[DFT-r2SCAN] SiC (C2/m), (100) surface, 5.0 Å film: mean distance to the nearest neighbour = 1.687 Å, distance between the film's outermost nuclei = 3.294 Å, shortest distance between two atoms = 1.505 Å